## tetragonal Bi1 H1 Ti1 in P4/nmm
hybrid DFT (HSE06) results
sizes of the largest moments within atomic spheres (Ti): 0.17 μB